Calculated properties

[r²SCAN+rVV10] amorphous Se0.31Ge0.27As0.23S0.19 (remark: a learned potential made the glass): electronic contribution to the dielectric constant = 7.47, ε_s = 11.3
[r²SCAN+rVV10] amorphous boron-nitrogen-hydrogen (49 at.% B, 21 at.% N and 30 at.% H, 2.272 g/cm3) (remark: a learned potential made the glass): electronic contribution to the dielectric constant = 5.96, ε_s = 10.3
[r²SCAN+rVV10] amorphous Zn0.53Sn0.39Ga0.08O1.43 (remark: a learned potential made the glass): electronic contribution to the dielectric constant = 4.19, ε_s = 15.8
[r²SCAN+rVV10] amorphous Sn46Ga35Zn19 oxide (remark: a learned potential made the glass): electronic contribution to the dielectric constant = 4.08, ε_s = 13.7
[r²SCAN+rVV10] amorphous Ti0.5Bi0.45Ge0.05O1.78 (remark: a learned potential made the glass): electronic contribution to the dielectric constant = 5.35, ε_s = 33.8
[r²SCAN+rVV10] amorphous Al0.8Mg0.14Ta0.06O1.49 (remark: a learned potential made the glass): electronic contribution to the dielectric constant = 2.90, ε_s = 9.44
[r²SCAN+rVV10] amorphous hafnium aluminum zirconium lanthanum oxynitride (Hf0.5Al0.26Zr0.15La0.09O1.09N0.49) (remark: a learned potential made the glass): electronic contribution to the dielectric constant = 5.00, ε_s = 20.5
[r²SCAN+rVV10] amorphous Te0.38Se0.32Ge0.3 (remark: a learned potential made the glass): electronic contribution to the dielectric constant = 10.6, ε_s = 17.5
[r²SCAN+rVV10] amorphous Sn0.58Al0.23In0.19O1.79 (remark: a learned potential made the glass): electronic contribution to the dielectric constant = 4.06, ε_s = 14.5
[r²SCAN+rVV10] amorphous Si24S76 (remark: a learned potential made the glass): electronic contribution to the dielectric constant = 3.78, ε_s = 4.61
[r²SCAN+rVV10] amorphous silicon aluminum oxynitride (Si0.74Al0.26O0.994N0.584) (remark: a learned potential made the glass): electronic contribution to the dielectric constant = 3.05, ε_s = 6.68
[r²SCAN+rVV10] amorphous Al0.46Zr0.3Si0.15Hf0.09O1.77 (remark: a learned potential made the glass): electronic contribution to the dielectric constant = 3.47, ε_s = 13.6